DFT results

We ran HSE06 ΔSCF on r2SCAN+rVV10 geometries on a surface O atom (bonded to H and 3 Cu; 0.2 Å below the adsorbate-free surface's top heavy atom) beside intact adsorbed HCOOH on bare Cu2O (111) substrate (coverage 0.81 per nm²) (remark: its lab check passed, but had no case like this; another termination may be more stable; the surface is metastable, as it has a lower form; partly dissociated, with a bond stretched by over 18%; includes a rearrangement of the slab) and found that its BE(O 1s) relative to E_vac of the surface prior to adsorption (single-line experimental calibration) is 536.05 eV and its O 1s chemical shift referenced to the substrate's own O 1s line is 0.38 eV.